DFT results

Cd3Mg3S3Te2Se (space group #157), (10-10)-oriented surface, 13.0-Å-thick slab / RPBE (remark: doubtful: it includes the strain energy of another functional's geometry) / surface energy σ 0.21 J/m²
fluorite-type CuAl2, (110)-oriented surface, 6.1-Å-thick slab / SevenNet-l3i5 (machine-learned potential) / surface energy σ 1.24 J/m²
B2 NiAl (space group Pm-3m), (110) surface, 10.1 Å film / PBEsol / surface energy σ 1.80 J/m²
C40 WSi2, (0001)-oriented surface, 6.6-Å-thick slab / rev-vdW-DF2 (remark: doubtful: it includes the strain energy of another functional's geometry) / surface energy σ 2.26 J/m²
C54 TiGe2 (space group Fddd), (001) surface, 10.9 Å film / MACE-MPA-0 (machine-learned potential) / surface energy σ 1.42 J/m²
ordered Ge0.5Si0.5O2 (space group #113), (100)-oriented surface, 8.7-Å-thick slab / PET-OMat-S (machine-learned potential) / surface energy σ 0.86 J/m²
NbO2 (niobium oxide) (space group #88), (110)-oriented surface, 6.9-Å-thick slab / PW91 (remark: doubtful: it includes the strain energy of another functional's geometry) / surface energy σ 0.89 J/m²
L12 Pt3Fe (space group Pm-3m), (111) surface, 6.7 Å film / r2SCAN (remark: not the ground state; doubtful: it includes the strain energy of another functional's geometry) / surface energy σ 1.74 J/m²
InAl2Sb3 (indium aluminum antimonide) (space group #156), (11-20)-oriented surface, 6.6-Å-thick slab / LDA / surface energy σ 0.65 J/m²
ordered InP0.4Sb0.6 (space group #44), (100)-oriented surface, 8.9-Å-thick slab / PET-MAD-S 1.6 (machine-learned potential) / surface energy σ 0.50 J/m²
Au2Cu intermetallic (space group #164), (0001)-oriented surface, 13.4-Å-thick slab / LDA / surface energy σ 0.97 J/m²
SnPb2S2Se (space group #156), (11-20)-oriented surface, 4.3-Å-thick slab / PBE / surface energy σ 0.14 J/m²
MoGeSi (space group I4mm), (100) surface, 6.6 Å film / PET-OMat-S (machine-learned potential) / surface energy σ 2.11 J/m²
brookite (TiO2), (010)-oriented surface, 13.8-Å-thick slab / PET-MAD-S 1.6 (machine-learned potential) / surface energy σ 1.18 J/m² [experiment: TiO2 (brookite, Pbca): mean surface energy 1 J/m² (calorimetry)]
TaTiSi2 (tantalum titanium silicide) (space group #65), (100)-oriented surface, 8.9-Å-thick slab / revPBE (remark: doubtful: it includes the strain energy of another functional's geometry) / surface energy σ 1.82 J/m²
keatite (SiO2), (001)-oriented surface, 9.1-Å-thick slab / PW91 (remark: doubtful: it includes the strain energy of another functional's geometry) / surface energy σ 1.83 J/m² [experiment: SiO2 (amorphous): mean surface energy 0.259 J/m² (296 K, surface in air, HF solution calorimetry)]
NiPdGeSi (space group #4), (001)-oriented surface, 11.1-Å-thick slab / PET-OMat-S (machine-learned potential) / surface energy σ 0.83 J/m²
FePt2Ni2 (space group R-3m), (10-11) surface, 9.1 Å film / PBEsol / surface energy σ 2.26 J/m²
AlB2P3 (space group #36), (110)-oriented surface, 15.5-Å-thick slab / PBE / surface energy σ 1.11 J/m²
PdNiSi (palladium nickel silicide) (space group #189), (10-10)-oriented surface, 16.0-Å-thick slab / r2SCAN (remark: doubtful: it includes the strain energy of another functional's geometry) / surface energy σ 1.87 J/m²
ordered Zr0.5Ti0.5O2 (space group #51), (100)-oriented surface, 5.8-Å-thick slab / LDA+U (remark: doubtful: it includes the strain energy of another functional's geometry) / surface energy σ 1.17 J/m²
CoCu3 intermetallic (space group #221), (111)-oriented surface, 4.1-Å-thick slab / PW91 (remark: doubtful: it includes the strain energy of another functional's geometry) / surface energy σ 1.42 J/m²
ordered AlAs0.75Sb0.25 (space group #160), (11-20)-oriented surface, 4.1-Å-thick slab / PET-MAD-S 1.6+D3(BJ) (machine-learned potential) / surface energy σ 0.73 J/m²
YInN2 (space group P4/mmm), (110) surface, 9.5 Å film / LDA (remark: doubtful: it includes the strain energy of another functional's geometry) / surface energy σ 1.08 J/m²